Within DFT (r2SCAN), Mn2FeNi (P4/mmm) is found to have a formation energy from the elements of -0.1 eV per atom. Within r2SCAN+U, F6 Ti1 V1 (No. 2) is found to have a formation energy from the elements of -3.4 eV per atom. Within r2SCAN+rVV10, I6 K2 Mn1 (No. 14) is found to have a formation energy from the elements of -1.0 eV per atom. Within hybrid DFT (HSE06), Li2WO4 (P21/c) is found to have a formation energy from the elements of -2.3 eV per atom. In experiments on Li2WO4 (trigonal, R-3), the formation enthalpy is -2.375 eV/atom. H7 P3 Si4 (No. 157) was studied in DFT (r2SCAN), where its formation energy from the elements equals -0.1 eV per atom. Within DFT (r2SCAN), N1 O2 Si1 (No. 148) is found to have a formation energy from the elements of -2.3 eV per atom. Within r2SCAN+U, Mo1 O7 P1 Sc1 (No. 146) is found to have a formation energy from the elements of -2.7 eV per atom. Within r2SCANh, La1 Li2 Rh1 (No. 225) is found to have a formation energy from the elements of -0.1 eV per atom.